DFT results

When an O atom (bonded to 3 In and 1 Ga; 3.22 Å from the defect) at interstitial H (charge +1; as a hydroxyl; nearest metals In at 2.7 Å, Zn at 2.8 Å, In at 2.8 Å, In at 3.1 Å and In at 3.1 Å) in amorphous InGaZnO4 cooled from the melt at 270 K/ps is calculated with HSE06 on r2SCAN geometries (remark: such values missed their lab check; a learned potential made the glass; includes a lasting rearrangement of the glass), the quadrupole coupling C_Q of ¹⁷O is -3.37 MHz. When N2 adsorbed on Al-terminated RuAl(100) is calculated with rev-vdW-DF2 (remark: this method missed its lab check on binding energies), the harmonic free energy of adsorption at 10 Pa (200 °C) is 0.53 eV, the harmonic free energy of adsorption at 10 Pa (300 °C) is 0.79 eV and the harmonic free energy of adsorption at 10 Pa (400 °C) is 1.04 eV. When a slab model of the tetragonal HfO2 (110) surface (P42/nmc, free-standing, 7 cation layers) (indices based on a 3.6 × 3.6 × 5.2 Å unit cell, bare surfaces, symmetry preserved) is calculated with r2SCAN+rVV10 (remark: the same calculation in HSE06 missed its lab check; keeps its phase only while its symmetry is held; the k-mesh can miss a band edge), the ionisation energy (from the bulk band edge, mean of both faces) is 8.32 eV. We ran r2SCAN + T-matrix and Boltzmann transport on an yttrium-on-tin substitution in rutile SnO2 (space group P42/mnm, #136) (q = -1, without phonon-carrier scattering, orientational average) (remark: this method missed its lab check on dopants that give free carriers; the defect's scattering is probably a little low) and found that its threshold defect concentration (lowering the lattice thermal conductivity at 300 K by 10%) is 5.8e+19 cm⁻³. We ran ωB97M-V/SMD//B3LYP-D4 with no outer waters on the aqueous conversion of [Bi(HO2)2(H2O2)(OH)] (distorted seesaw, singlet, ligand bound by 2 O and 1 OH, protonated at O ×3 and coordinated O) to [Bi(HO2)3(H2O)2] (square pyramidal, singlet, ligand bound by 3 O, protonated at O ×3) (balanced by liquid water; ligand, in any protonation state: peroxide) (remark: not checked against measurements) and found that its standard Gibbs energy change at 25 °C is 14.4 kJ/mol. When the reaction MoO2Cl2 → MoO2Cl* + Cl* at a full inhibitor layer of butanal (bound by butanal → C4H7O* + ½ H2; 4.0 per nm²) on bare W(110) slab (1.48 nm² slab cell, gas phase at 10 Pa) is calculated with transition-state theory on r2SCAN+rVV10 (remark: not checked against measurements; with estimated vibrations), the log10 of the prefactor of the reaction from the adsorbed state in s⁻¹ (400 °C) is 13.2 and the log10 of the rate constant of the reaction from the adsorbed state in s⁻¹ (400 °C) is 5.6. When the aqueous cleavage of the Si-O bond of Si(OH)2-O in the ring Si(OH)2O(SiH2O) (a cluster model of strained SiO2) by HF with H3O⁺ (1 M pre-complexed etchant, +3 explicit H2O, associative route) is calculated with ωB97M-V/SMD//B3LYP-D4 (remark: this method missed its lab check), the gas-phase electronic part of the Gibbs energy barrier at 25 °C is -46.1 kJ/mol, the continuum solvation part of the Gibbs energy barrier at 25 °C is 16.9 kJ/mol, the zero-point part of the Gibbs energy barrier at 25 °C is 10.6 kJ/mol, the thermal enthalpy part of the Gibbs energy barrier at 25 °C is -1.7 kJ/mol and the entropic (-TΔS) part of the Gibbs energy barrier at 25 °C is 56.2 kJ/mol. We ran DFT-LDA on monoclinic P21/c ZrO2 doped with 3.12% Ti on the cation sites (fully relaxed Zr31TiO64 supercell, one special quasi-random structure) (remark: not checked against measurements) and found that its mean optical permittivity is 5.36. We ran HSE06 + one-dimensional multiphonon theory on interstitial Ag in wurtzite GaN (space group P63mc) (net spin 1 μB at charge +2 and 0 μB at charge +1) (remark: such values missed their lab check badly, and real capture can be far faster) and found that its direct multiphonon capture cross-section at 300 K (hole capture at charge +1) is 5.8e-18 cm², its direct multiphonon capture cross-section at 150 K (hole capture at charge +1) is 1.2e-18 cm², its direct multiphonon capture cross-section at 450 K (hole capture at charge +1) is 1.2e-17 cm², its direct multiphonon capture coefficient at 300 K (hole capture at charge +1) is 5.8e-11 cm³/s and its activation energy of the capture cross-section near 300 K (hole capture at charge +1) is 0.05 eV. When an H atom (neighbours In at 1.73 Å (which has 4 O); nearest O at 2.56 and 2.73 Å) at interstitial H (charge -1; as H on metal; nearest metals In at 1.7 Å, Zn at 2.8 Å, In at 3.1 Å, Ga at 3.2 Å and Ga at 3.2 Å) in amorphous mixed oxide of indium, gallium and zinc in the atomic proportions 3:2:1 is calculated with DFT (r2SCAN) (remark: such values missed their lab check, which had only other elements; a learned potential made the glass; usually not the lowest form at this charge), the quadrupole coupling C_Q of ²H is 0.060 MHz and the field-gradient asymmetry η is 0.03. We ran DD-PBE0 on HSE06 geometries on a substitutional thallium impurity in diamond cubic Si (charge 0, spin 1/2, about C3v symmetry, nucleus: Si with 3 Si at 2.32 to 2.35 Å and 1 Tl at 2.53 Å, 4.14 Å from the atom with the most spin, mean of 3 alike) (remark: probably depends on the cell's size; the isotropic part lacks core polarization) and found that its isotropic ²⁹Si hyperfine coupling a is 1.92 MHz and its axial ²⁹Si hyperfine coupling b (A∥ = a + 2b) is -3.13 MHz. When Sb_1 on monolayer WSe2 (before reaction with the surface) is calculated with r2SCAN+rVV10 (remark: this method missed its lab check), the binding energy against the free atom (positive if bound) is 0.25 eV. When the gas-phase reaction ZnH(OEt) → Zn(OEt) + H is calculated with a collision-limit estimate on r2SCAN-D4//PBE0-D3(BJ) (remark: not checked against measurements), the log10 of an upper bound on the high-pressure rate constant in s⁻¹ (200 °C) is -20.1, the log10 of an upper bound on the high-pressure rate constant in s⁻¹ (300 °C) is -13.7 and the log10 of an upper bound on the high-pressure rate constant in s⁻¹ (400 °C) is -9.2. When host Ga-O bond close to the interface of an amorphous HfO2 film on amorphous InGa3Zn2O8 (2.2 Å into the amorphous InGa3Zn2O8 from interface 1, total charge 0, reaction: Ga-O + HF → Ga-F + H-O) is calculated with RPBE (remark: one path at one site in one model; the bonds that change differ from those named; an end point may not be fully relaxed; more than one step, with one saddle converged; the path dips below its start; not checked against measurements), the forward barrier is 1.06 eV. When the appearance of F⁺ from gaseous CrOF2 under electron impact (co-products: CrOF + 2 e⁻) is calculated with B2GP-PLYP-D3(BJ)//ωB97X-D3(BJ) (remark: not checked against measurements; spin-contaminated), the thermochemical threshold energy at 0 K is 22.33 eV. When the gas-phase dissociative electron attachment e⁻ + SiCl2BrI → SiClBrI + Cl⁻ is calculated with ωB97M-V//ωB97X-D3(BJ) (remark: not checked against measurements), the thermochemical threshold energy at 0 K is 0.96 eV. When Hf(N(CH3)2)Cp adsorbed on Si-terminated HfSi(210) (axes b < c < a) is calculated with RPBE//rev-vdW-DF2 (remark: the same calculation in rev-vdW-DF2 missed its lab check), the formation energy (against Hf(s), CH4(g), NH3(g) and H2(g)) is 6.92 eV. We ran LAK on r2SCAN geometries on an In atom (neighbours O at 2.12, 2.15, 2.18 and 2.22 Å; nearest metal Zn at 3.06 Å; 1.7 Å from the defect) with the most spin in its sphere at an O vacancy (charge +1; the missing O was bonded to 2 In and 2 Zn; nearest metals In at 1.7 Å, Zn at 2.0 Å, Zn at 2.3 Å, Ga at 3.0 Å and In at 3.1 Å) in amorphous mixed oxide of indium, gallium and zinc in the atomic proportions 1:1:4 (remark: a learned potential made the glass; this form is never the stable one in HSE06) and found that its net s spin on the atom (in its PAW sphere) is 0.083 electrons, its net p spin on the atom (in its PAW sphere) is 0.076 electrons and its net d spin on the atom (in its PAW sphere) is 0.007 electrons. We ran transition-state theory on rev-vdW-DF2//r2SCAN+rVV10 on the reaction C5H15N2Si* + H* → CH4 + C4H12N2Si* at a full inhibitor layer of tris(dimethylamino)(methyl)silane (bound by SiMe(NMe2)3 + H* → SiC5H15N2* + C2H7N; 1.8 per nm²) on amorphous Al2O3 film surface with an areal OH density of 7.2/nm² (supercell area of 1.11 nm²) (remark: r2SCAN+rVV10 missed its lab check on layers' densities and losses; one patch of a glass that a learned potential made; the slab has a lower form; with estimated vibrations) and found that its log10 of the net rate per site in s⁻¹, ignoring competing reactions (150 °C) is -3.8, its log10 of the net rate per site in s⁻¹, ignoring competing reactions (250 °C) is -0.4, its log10 of the net rate per site in s⁻¹, ignoring competing reactions (350 °C) is 1.9 and its log10 of the net rate per site in s⁻¹, ignoring competing reactions (450 °C) is 3.6. We ran RPBE on r2SCAN geometries on slip by 1/3[-12-10] on (10-10) in Ti (space group P63/mmc) (under 3% compressive strain along the plane's normal, counting the work against that constant stress) (remark: not checked against measurements) and found that its unstable stacking fault energy (relaxed only along the normal) is 398 mJ/m². We ran r2SCAN on r2SCAN+rVV10 geometries on a surface Ta atom (bonded to 5 N, and to Cl of the adsorbate; 0.6 Å below the adsorbate-free surface's top heavy atom; one of 4 alike) beside reacted SiCl4 (split into Si (on N) and 4 × Cl (on Ta)) on clean cubic TaN(100) in a distorted geometry (adsorbate coverage of 0.65 per nm²) (remark: the thin slab distorts; the surface is metastable, as it has a lower form; other products may be lower) and found that its Bader charge of Ta (ground state) is 1.84 e, its Bader charge of Ta (with the core hole, counting its charge) is 1.32 e and its range of the initial-state Ta 4f7/2 shifts over the like atoms (highest less lowest) is 0.09 eV. When the reaction SiH3N(CH3)2* → N(CH3)2* + SiH3* on Si-terminated tetragonal MoSi2(112) precovered with 12.1 O per nm² (A = 1.24 nm²) is calculated with RPBE//rev-vdW-DF2 (remark: the layer has a lower arrangement that the search missed; the surface itself rearranges; may include a further rebuilding of the surface; any barrier to entering the layer is left out), the energy of the transition state relative to the gas-phase reactant is 1.23 eV. We ran DFT (r2SCAN) on H migration by the interstitial mechanism in Rh (space group Fm-3m) (path: the lowest for long-range travel) (remark: the same calculation in PBEsol missed its lab check) and found that its lowest principal value of the saddle's elastic dipole less the ground state's orientation average (positive if it expands the crystal) is -0.7 eV, its middle principal value of the saddle's elastic dipole less the ground state's orientation average (positive if it expands the crystal) is 3.8 eV and its highest principal value of the saddle's elastic dipole less the ground state's orientation average (positive if it expands the crystal) is 3.8 eV. We ran LAK on r2SCAN geometries on an In atom (neighbours O at 2.04, 2.10, 2.17, 2.26, 2.37 and 2.41 Å; nearest metal Ga at 2.96 Å; 5.94 Å from the defect) at an O vacancy holding one H (charge 0; as H on metal; the missing O was bonded to 2 In and 1 Ga; nearest metals Ga at 1.8 Å, In at 2.2 Å, In at 2.3 Å, Ga at 3.0 Å and Ga at 3.4 Å) in a-InGaO (In:Ga = 1:2) (remark: a learned potential made the glass; this form is never the stable one in HSE06) and found that its net s spin on the atom (in its PAW sphere) is 0.002 electrons, its net p spin on the atom (in its PAW sphere) is 0.001 electrons and its net d spin on the atom (in its PAW sphere) is 0.000 electrons. When an O atom (neighbours Ga at 1.84 Å (which has 3 O), Ga at 1.88 Å (4 O), Zn at 2.02 Å (4 O); 3.26 Å from the defect) at an O vacancy holding one H (charge 0; as H on metal; the missing O was bonded to 2 Ga and 1 Zn; nearest metals Zn at 1.4 Å, Ga at 1.9 Å, Ga at 2.3 Å, Zn at 3.1 Å and Zn at 3.7 Å) in amorphous mixed oxide of indium, gallium and zinc in the atomic proportions 1:3:2 is calculated with HSE06 on r2SCAN geometries (remark: a learned potential made the glass; this form is never the stable one in HSE06), the net s spin on the atom (in its PAW sphere) is 0.004 electrons and the net p spin on the atom (in its PAW sphere) is 0.051 electrons. We ran DD-RSH-CAM on a substitutional platinum impurity in diamond-cubic Ge and found that its distance from the Pt atom to its nearest neighbour, Ge (charge 0) is 2.37 Å, its displacement of the Pt atom from the lattice site (charge 0) is 0.20 Å, its distance from the Pt atom to its nearest neighbour, Ge (charge -1) is 2.36 Å and its displacement of the Pt atom from the lattice site (charge -1) is 0.16 Å. We ran transition-state theory on PBE0-D3(BJ) on the gas-phase reaction GeMe3(NEtMe) → GeMe3(NHMe) + C2H4 (remark: not checked against measurements) and found that its log10 of the high-pressure rate constant in s⁻¹ (200 °C) is -14.9, its log10 of the high-pressure rate constant in s⁻¹ (300 °C) is -9.9 and its log10 of the high-pressure rate constant in s⁻¹ (400 °C) is -6.5. When the titanium nitride TiN (space group Fm-3m, #225) (compression ∥ [100], all other σ_ij = 0) is calculated with DFT (r2SCAN) (remark: past the first instability in r2SCAN), the shortest Ti-N distance (among the unstrained crystal's neighbours, at the highest stress) is 1.48 Å and the longest Ti-N distance (among the unstrained crystal's neighbours, at the highest stress) is 2.42 Å. We ran DFT (r2SCAN) on a scandium-on-indium substitution in bixbyite In2O3 (charge 0, on the In site with 6 O at 2.13 to 2.23 Å, atom: In with 6 O at 2.13 to 2.24 Å, 3.4 Å from the defect) and found that its Bader charge of In (ground state) is 1.93 e and its change in the Bader charge of In (from the perfect crystal) is 0.00 e. We ran r2SCAN-D4//ωB97X-D3(BJ) on the gas-phase dissociation Si(OtBu) → Si + OtBu (remark: not checked against measurements) and found that its bond dissociation energy at 0 K is 4.46 eV. When the gas-phase formation of NbF4I and HF from NbF5 and HI by protonolysis is calculated with ωB97M-V//ωB97X-D3(BJ) (remark: this method missed its lab check on transition metals' reaction enthalpies), the reaction enthalpy at 298 K is 49.9 kJ/mol, the Gibbs energy of reaction at 100 °C and 1 bar is 47.8 kJ/mol, the Gibbs energy of reaction at 200 °C and 1 bar is 47.5 kJ/mol, the Gibbs energy of reaction at 300 °C and 1 bar is 47.1 kJ/mol and the Gibbs energy of reaction at 400 °C and 1 bar is 46.7 kJ/mol. We ran optB88-vdW//rev-vdW-DF2 on the reaction RhF* → Rh* + F* on Si-terminated MnP-type RhSi(011) (axes b < a < c) (remark: the same calculation in rev-vdW-DF2 missed its lab check; a bond is so stretched that an adsorbate may be little more than its pieces) and found that its activation barrier from the adsorbed reactant is 0.19 eV.